2H-tungsten ditelluride [P63/mmc, No. 194], [11-20] axis strained uniaxially by +1.5%
functional: HLE17
remark: doubtful
energy at which optical absorption first reaches 10 per micrometre: 1.206 eV

orthorhombic Zn2Be2STe3 [Pmm2, No. 25], under an applied pressure of 2 GPa
functional: mBJ
energy at which optical absorption first reaches 10 per micrometre: 3.665 eV
reflectivity at 589 nm: 21.32 %
RI at 589 nm: 2.716
Im(ñ) at 589 nm: 0.000
RI at 193 nm: 2.174
Im(ñ) at 193 nm: 2.346

orthorhombic Cu2SrSiSe4 [I222, No. 23]
functional: DFT-HSE06
energy at which optical absorption first reaches 10 per micrometre: 3.066 eV
reflectivity at 589 nm: 21.97 %
RI at 589 nm: 2.764
Im(ñ) at 589 nm: 0.033
RI at 193 nm: 2.512
Im(ñ) at 193 nm: 1.768

monoclinic gallium vanadate [P2/c, No. 13]
functional: RS-DDH
energy at which optical absorption first reaches 10 per micrometre: 3.179 eV
reflectivity at 589 nm: 21.87 %
RI at 589 nm: 2.757
Im(ñ) at 589 nm: 0.000
RI at 193 nm: 2.088
Im(ñ) at 193 nm: 1.298

Y6WO12 [R-3], at 8 GPa
functional: DFT-r2SCAN
energy at which optical absorption first reaches 10 per micrometre: 4.064 eV
reflectivity at 589 nm: 13.63 %
RI at 589 nm: 2.171
Im(ñ) at 589 nm: 0.000
RI at 193 nm: 2.398
Im(ñ) at 193 nm: 0.322

trigonal Mg7HgS6Se2 [P3m1, No. 156]
functional: SOGGA11-X
energy at which optical absorption first reaches 10 per micrometre: 6.055 eV
reflectivity at 589 nm: 10.20 %
RI at 589 nm: 1.938
Im(ñ) at 589 nm: 0.000
RI at 193 nm: 2.410
Im(ñ) at 193 nm: 0.339

tetragonal InCuBa2O3S [P4/nmm, No. 129]
functional: DFT-HSE06
energy at which optical absorption first reaches 10 per micrometre: 3.645 eV
reflectivity at 589 nm: 16.47 %
RI at 589 nm: 2.361
Im(ñ) at 589 nm: 0.099
RI at 193 nm: 2.471
Im(ñ) at 193 nm: 0.782

filled beta-cristobalite-type TaCsN2
functional: DFT-PBEsol
energy at which optical absorption first reaches 10 per micrometre: 2.357 eV
reflectivity at 589 nm: 26.39 %
RI at 589 nm: 3.111
Im(ñ) at 589 nm: 0.061
RI at 193 nm: 2.278
Im(ñ) at 193 nm: 0.926

thortveitite-type magnesium pyroarsenate
functional: r²SCAN+rVV10
energy at which optical absorption first reaches 10 per micrometre: 5.477 eV
reflectivity at 589 nm: 7.845 %
RI at 589 nm: 1.778
Im(ñ) at 589 nm: 0.000
RI at 193 nm: 1.997
Im(ñ) at 193 nm: 0.416

cubic SnZnCa2 [Fm-3m, No. 225], in the unit cell of Ca2HgSn
functional: DFT (LDA)
remark: doubtful: so small a gap may close between the k-points
energy at which optical absorption first reaches 10 per micrometre: 0.237 eV
reflectivity at 589 nm: 55.14 %
RI at 589 nm: 2.876
Im(ñ) at 589 nm: 3.259
RI at 193 nm: 0.827
Im(ñ) at 193 nm: 1.440

chalcopyrite-type CuPN2, (001) biaxial strain, ε = +2.4%
functional: r²SCAN+D3(BJ)
energy at which optical absorption first reaches 10 per micrometre: 3.484 eV
reflectivity at 589 nm: 18.65 %
RI at 589 nm: 2.520
Im(ñ) at 589 nm: 0.000
RI at 193 nm: 2.213
Im(ñ) at 193 nm: 0.834

monoclinic YAgS2O8 [C2/m, No. 12]
functional: DFT-PBEsol
energy at which optical absorption first reaches 10 per micrometre: 5.787 eV
reflectivity at 589 nm: 6.951 %
RI at 589 nm: 1.716
Im(ñ) at 589 nm: 0.000
RI at 193 nm: 2.194
Im(ñ) at 193 nm: 0.553